First-principles data

[r2SCAN+rVV10] CuSiS3 (C2/m): average DOS within approximately ±0.2 eV of the Fermi level = 0.256 states/eV per atom, DOS spin polarization near EF = -46.91 %, maximum spin magnetic moment on a single atom = 0.372 μ_B
[PBE0] BaSrMoWO8 (I-4m2, #119): calculated electronic band gap = 6.39 eV
[DFT-LDA] CsCu3SSe (P3m1): mh* (harmonic average over directions) = 0.517 m_0
[LDA+U+SOC] YHCl2 (P63/mmc), on the lattice of LaHCl2: calculated electronic band gap = 3.36 eV
[HSE06 hybrid DFT] B20 CoSi (P213), +3% uniaxial strain along [111], other dimensions held: energy difference ΔE with respect to the unstrained lattice = 10.74 meV/atom, uniaxial stress (tension positive) = 11.10 GPa
[HSE06 hybrid DFT] AgBGeO4 (I-4, #82): calculated electronic band gap = 3.62 eV
[DFT (PBEsol)] Li3Zn (I4/mmm), on the lattice of Pd3Zn: minimum optical phonon frequency ω_min at the Γ point (imaginary modes negative) = 193.9 cm^-1
[HISS] Ni8B3C (P422, #89): average DOS within approximately ±0.4 eV of the Fermi level = 0.316 states/eV per atom
[r2SCAN meta-GGA] HfZr2TiN4 (Pmm2, #25): EPC constant λ = 0.447, conduction-electron mean free path at 300 K = 6.852 nm
[r2SCAN meta-GGA] MgCdO2 (I-42d): electron effective mass = 0.27 m_0
[DFT (PBEsol)] HfZrRh6 (P4/mmm, #123): average DOS within approximately ±0.2 eV of the Fermi level = 0.861 states/eV per atom, modulus of rigidity (Hill average) = 126.2 GPa, VRH Young's modulus = 322.6 GPa, c11 = 437.4 GPa, c12 = 105.7 GPa, c13 = 186.8 GPa
[HSE06 hybrid DFT] Ti3CuRh2 (P4/mmm): volume = 14.5 Å3/atom